We ran r2SCAN+rVV10 on a Cl atom (bonded to Al; Cl-Al 2.08 Å) of intact adsorbed Al2Cl6 on clean Cu(111) surface (surface concentration Γ = 1.14 nm⁻²) (remark: partly dissociated, with a bond stretched by over 18%; at best metastable, as a reacted form is lower) and found that its z − z(top heavy atom of the adsorbate-free surface) is 5.6 Å.